Computed values

Zn2CdMgSe4 [Cm], (010) facet, 8.2 Å thick layer; DFT-r2SCAN; electron affinity: 3.7 eV
La3NTeSe [P21/m], (010) facet, 4.2 Å thick layer; optB88-vdW (remark: doubtful: it includes the strain energy of another functional's geometry); surface energy: 0.8 J/m2
Mg2GeSiN4 [Pmn21], Bi substituting for Si, sublattice concentration 1/4; r2SCAN+rVV10; net spin moment of the cell: 1 μB; largest spin moment on one atom: 0.251 μB
YNiAl5 [P4/mmm], Hf substituting for Y, 1 in 4; DFT-PBEsol; substitution energy: 0.3 eV
RhTaP [P31m]; DFT-r2SCAN; lattice constant a: 6.237 Å; lattice constant c: 3.793 Å
GaIn7P6Sb2 [Cm], Al substituting for In (site 4 of 5), sublattice concentration 1/14; DFT-HSE06 (remark: doubtful: it includes the strain energy of another functional's geometry); substitution energy: -0.5 eV
Ga2InP2Sb [Cm], neutral missing Ga atom (next to 2 P and 2 Sb), 36-site supercell, all Δμ = 0 relative to the elemental phases; PET-OMat-S (machine-learned potential); formation energy: 2.4 eV
Zr2Hf [P6/mmm], neutral Hf self-interstitial, supercell of 36 atoms; N12; density of states within about 0.4 eV of the Fermi level: 0.971 states/eV per atom
Al2AsSb [R-3m], (010) surface, 7.6 Å film; DFT-PBEsol; work function: 4.7 eV
BaRh2Si9 [P-1], neutral H interstitial, 48-atom cell; DFT-r2SCAN; computed gap between filled and empty levels: 0.000 eV
VTiCN [R3m], neutral C interstitial, 32-atom cell, from the pure elements; DFT-r2SCAN; formation energy: 3.8 eV
Ti4CSb2 [I4/mmm]; PET-OMAD-S (machine-learned potential); bulk modulus: 105 GPa